ZnIr2Ge (space group Fm-3m)
functional: rSCAN
remark: doubtful: it includes the strain energy of another functional's geometry
E_form: -0.20 eV per atom